First-principles data

Mg3Zr2O7 [Cmcm] was studied in MPB, on r²SCAN with the gap of HSE06, where its short-wavelength limit of anomalous group-velocity dispersion in a waveguide equals 635 nm.

Within MPB, on r²SCAN with the gap of HSE06, thortveitite-type Lu2Si2O7 is found to have a short-wavelength limit of anomalous group-velocity dispersion in a waveguide of 558 nm.

Within MPB, on r²SCAN with the gap of HSE06, La3YO6 [Ia-3] is found to have a short-wavelength limit of anomalous group-velocity dispersion in a waveguide of 616 nm.

Within MPB, on r²SCAN with the gap of HSE06, ordered inverse spinel Zn2SnO4 [P4_122] is found to have a short-wavelength limit of anomalous group-velocity dispersion in a waveguide of 679 nm.

LaWBO6 [P2_1] (gap: G0W0) was studied in MPB, on r²SCAN with the gap of G0W0 from r²SCAN, where its short-wavelength limit of anomalous group-velocity dispersion in a waveguide equals 557 nm.

BaSr3Ti4O12 [P4/mmm] was studied in MPB, on r²SCAN with the gap of HSE06, where its short-wavelength limit of anomalous group-velocity dispersion in a waveguide equals 693 nm.

Ti3GeO8 [C222] was studied in MPB, on r²SCAN with the gap of HSE06, where its short-wavelength limit of anomalous group-velocity dispersion in a waveguide equals 652 nm.

Within MPB, on r²SCAN with the gap of HSE06, Ca2Al2Sn2O9 [Pbcn] is found to have a short-wavelength limit of anomalous group-velocity dispersion in a waveguide of 622 nm.

Ca3GeN3 [R-3] was studied in MPB, on r²SCAN with the gap of HSE06, where its short-wavelength limit of anomalous group-velocity dispersion in a waveguide equals 1361 nm.

Within MPB, on r²SCAN with the gap of HSE06, cubic Pb2ScTaO6 is found to have a short-wavelength limit of anomalous group-velocity dispersion in a waveguide of 625 nm.

La7Nb3W4O30 [R3] was studied in MPB, on r²SCAN with the gap of HSE06, where its short-wavelength limit of anomalous group-velocity dispersion in a waveguide equals 589 nm.

ZrMo2O8 [Pmn21] was studied in MPB, on r²SCAN with the gap of HSE06, where its short-wavelength limit of anomalous group-velocity dispersion in a waveguide equals 749 nm.

CaPbTe2 [R-3m] was studied in MPB, on r²SCAN+rVV10 with the gap of HSE06, where its short-wavelength limit of anomalous group-velocity dispersion in a waveguide equals 767 nm.

Ca5Ge2N6 [C2/c] was studied in MPB, on r²SCAN with the gap of HSE06, where its short-wavelength limit of anomalous group-velocity dispersion in a waveguide equals 728 nm.

Within MPB, on r²SCAN with the gap of HSE06, Y4Ti3SnO14 [R-3m] is found to have a short-wavelength limit of anomalous group-velocity dispersion in a waveguide of 635 nm.

MgSb2Te4 [R-3m] was studied in MPB, on r²SCAN with the gap of HSE06 (remark: the shortest wavelength that was tried), where its short-wavelength limit of anomalous group-velocity dispersion in a waveguide equals 1473 nm.